formula	space group	case	theory	result
La$_5$Ir$_2$Sn	Fmmm	neutral lanthanum vacancy (V$_{\mathrm{La}}$) (3-fold site), supercell size: 32 atoms	r²SCAN+SOC	density of states within about 0.4 eV of the Fermi energy 0.857 states/eV per atom
Zr$_2$Ir$_3$Ni$_3$	Pmmm	iridium-site iron (Fe$_{\mathrm{Ir}}$) (site 3 of 3), 8.33% Fe doping	DFT (r2SCAN)	unit cell dimension a 3.876 Å; lattice parameter b 3.880 Å; c 7.602 Å; ⟨d⟩ from the doped site to its 12 NNs 2.728 Å; volume change per atom -0.010 %
Cs$_2$RbAsF$_6$	Fm$\bar{3}$m	(110) slab, 6.6 Å thick	hybrid DFT (HSE06)	CBM depth below vacuum 0.96 eV
InAl$_3$N$_4$	R3m	(11$\bar{2}$0) slab, 8.0 Å thick	DFT (r2SCAN)	surface formation energy 1.88 J/m2